First-principles data

a-In–Ga–Zn–O with cation ratio In:Ga:Zn = 2:1:3, Zn atom (bonded to 3 O; to 5 O without the defect; 2.33 Å from the defect) at an O vacancy holding two H (charge +2; as one H on metal and a hydroxyl; the missing O was bonded to 1 Ga and 3 Zn; nearest metals Zn at 1.9 Å, Zn at 2.0 Å, Zn at 2.3 Å, Ga at 3.1 Å and Zn at 3.4 Å) by r²SCAN (remark: such values missed their lab check; a learned potential made the glass) => ⁶⁷Zn quadrupole coupling C_Q (eQV_zz/h) 39.7 MHz, electric-field-gradient (EFG) asymmetry η 0.81
Ga-Zn-O in the amorphous phase (Ga:Zn at. ratio 1:5), Zn atom (bonded to 3 O and 1 H; to 3 O without the defect; 1.73 Å from the defect) at an O vacancy holding one H (charge -1; as H on metal; the missing O was bonded to 4 Zn; nearest metals Zn at 1.6 Å, Zn at 1.7 Å, Zn at 1.7 Å, Zn at 2.2 Å and Zn at 3.5 Å) by r²SCAN (remark: such values missed their lab check; a learned potential made the glass; metals trap two of the electrons, and in HSE06 such forms are almost never as stable as charge +1) => ⁶⁷Zn quadrupole coupling C_Q (eQV_zz/h) -17.5 MHz, electric-field-gradient (EFG) asymmetry η 0.89